r²SCAN+D3(BJ) gives Sb4S3 (R-3m) (-1% biaxial strain in the (0001) plane) a mean atomic volume of 26.1 A^3/atom.
hybrid DFT (HSE06) gives AlB4NAs4 (R3m, #160) (at a pressure of 5 GPa) a mean atomic volume of 13.1 A^3/atom.
DFT (r2SCAN) predicts that HgLi2SiSe3Te (P1, #1) (P1-type order, 50% pairs of dissimilar atoms) has a mh* (harmonic average over directions) of 0.868 m0 and a ΔE relative to the Cm configuration of 9.208 meV atom⁻¹.
DFT-PBEsol gives pseudocubic Si3P4 (P-43m, #215) a lowest zone-centre optic mode frequency (negative when imaginary) of 142.5 1/cm.
DFT (r2SCAN) predicts that In2Al4N5As (P3m1) has a mean atomic volume of 13.7 A^3/atom.
DFT-PBEsol gives InNiZrLi (P-43m, #215) a density of states N(E) averaged over approximately EF ± 0.4 eV of 0.522 states/eV per atom, a G_Hill of 46.04 GPa, a Young's modulus E in the Hill approximation of 118.3 GPa, a highest zone-center phonon frequency of the computed cell of 411.7 1/cm, a ΔE relative to the F-43m configuration of 186.1 meV atom⁻¹ and a Poisson's ratio from the Hill-averaged bulk and shear moduli of 0.285.
DFT-PBEsol gives FeBe4Ge (F-43m, #216) (with the lattice vectors of Be4FeSi) a vL (polycrystal) of 8.248 km s⁻¹, a transverse wave speed cT in a polycrystalline solid of 4.819 km s⁻¹ and an elastic Debye temperature θD of 786.6 K.
PET-OMat-S (machine-learned potential) predicts that SnZnMg (P6_3/mmc, #194) has a formation energy of -0.05 eV per atom.
DFT (LDA) gives AgH2OCl (Pmma, #51) (+2% equibiaxial strain in (001), other strain components zero) (remark: doubtful) a mh* (harmonic average over directions) of 1.004 m0.
DFT-PBEsol predicts that K3AlP2 (C2/c) has a computed minimum direct band gap of 1.224 eV.
r²SCAN-L gives AlNb2C MAX phase a formation energy of -0.59 eV per atom.
LAK gives orthorhombic CsPbBr3 (Pnma) (+2% uniaxial strain along [001]) a computed minimum direct band gap of 3.574 eV.
DFT (r2SCAN) predicts that HfLu2SrO6 (R-3, #148) has a computed minimum direct band gap of 4.620 eV.
DFT-PBEsol gives IrSc3O6 (R-3, #148) (under biaxial strain of -1% in the (0001) plane) (remark: doubtful) a mh* (harmonic average over directions) of 2.302 m0.
hybrid DFT (HSE06) predicts that Al4N3P (Cm, #8) has a strong-absorption edge at α = 10 × 10⁴ cm⁻¹ of 4.654 eV, a reflectance (589 nm) of 17.41 %, a 589 nm refractive index of 2.432, an imaginary part of the refractive index at 589 nm of 0.012, a 193 nm refractive index of 2.941 and an imaginary part of the refractive index at 193 nm of 1.344.
DFT (r2SCAN) gives CuMg2Sr (Cmcm, #63) (remark: doubtful: the k-mesh, or the interpolation on it, may be too coarse) a density of states N(E) averaged over approximately EF ± 0.2 eV of 0.517 states/eV per atom.
DFT (LDA) predicts that NbKS3 (Amm2, #38) (-2.4% strain applied along the [001] axis) has a strain energy of 2.201 meV atom⁻¹ and an axial stress under uniaxial loading (tensile positive) of -1.228 GPa.
SevenNet-l3i5+D3(BJ) (machine-learned potential) predicts that Mg2SnTe4 (I-42m) (remark: doubtful: it relaxed to a cell whose proportions differ from the given one's by over 8%) has a formation energy of -0.48 eV per atom.
DFT-PBEsol gives SnV2 (I4/mmm, #139) (under biaxial strain of +4.5% in the (001) plane) a computed electronic band gap of 0.00 eV.
hybrid DFT (HSE06) predicts that RuIr5Ta2Ge4 (I4/mmm, #139) (+2.4% equibiaxial strain in (001), other strain components zero) has a computed electronic band gap of 0.00 eV.
TM predicts that C2H4O2SSe (Pc, #7) (at a pressure of 3 GPa) has an electron effective mass m* of 0.88 m0.
vdW-DF-cx gives BaRuN3 (C2/m) a mean atomic volume of 19.5 A^3/atom.
DFT (LDA) gives C8H8N4O2 (P2_1/c, #14) (at a pressure of 1.5 GPa) a computed minimum direct band gap of 4.330 eV.
DFT (r2SCAN) predicts that Bi2NiMn6 (P-62m, #189) (under biaxial strain of -3% in the (10-10) plane) has a mean atomic volume of 18.2 A^3/atom.